DFT results

a Σ13(510) grain boundary in Mo with O in hole 1 | r2SCAN (on a learned potential's structure, mesh ang: 32) | per-defect segregation energy -2.18 eV